First-principles data

Formula  Case  Method  Remark  Result
4H-CSi  gallium-beryllium pair (Ga_{Si}–Be_{Si}), 4H polytype, charge -1, on the Si site with 4 C at 1.89 to 1.90 Å, atom: Ga with 4 C at 1.98 to 2.06 Å, part of the defect  PBEsol ΔSCF on r2SCAN geometries  such values missed their lab check, which had only other elements; the ground state's spin is unsure  core-level Ga 2p binding-energy shift (relative to Ga on Si's site at charge -1) 0.17 eV
amorphous phase of In-Ga-Zn-O with 2:3:1 cation stoichiometry  Ga atom (neighbours O at 1.82, 1.83, 1.85 and 1.93 Å; nearest metal In at 3.03 Å; 2.91 Å from the defect) at interstitial H (charge +1; as a hydroxyl; nearest metals Ga at 2.4 Å, Ga at 2.5 Å, Ga at 2.9 Å, Ga at 2.9 Å and In at 3.4 Å)  r2SCAN ΔSCF  not checked against measurements; a learned potential made the glass; without the cell's charged background, about 0.2 eV higher per unit of positive charge  core-level Ga 2p binding-energy shift (relative to its element's mean in the defect-free film) 0.14 eV